We ran HISS on a Si dangling bond (backed by one Ge, one O and one Si) near the interface of HfO2/SiO2 on Si0.75Ge0.25(001) strained to Si (0.6 Å into the Si0.75Ge0.25 from interface 1, the upper (001) face of Si0.75Ge0.25 against SiO2, total charge -1, reaction: Si-H + H in a bond of the channel → bare Si + H2) (remark: one path at one site in one model; the bonds that change differ from those named; an end point may not be fully relaxed; the same calculation in HSE06 missed its lab check) and found that its energy of the initial state relative to the neutral dangling bond alone, H2 in the gas and an electron at the conduction edge of Si0.75Ge0.25 is 1.01 eV and its energy of the final state relative to the neutral dangling bond alone, H2 in the gas and an electron at the conduction edge of Si0.75Ge0.25 is -0.01 eV.